Simulation summary

- RhCo4Ag (P-6), +1.5% biaxial strain in the (10-10) plane: DFT (PBE) unit-cell parameter c 4.250 Å, mass per unit volume 9.544 g/cm³, mean nearest-neighbor separation 2.541 Å, smallest first-neighbour distance of rhodium 2.594 Å, longest Rh bond length in the first coordination shell 2.681 Å, perpendicular strain ε_⊥ along the (10-10) normal -1.295 %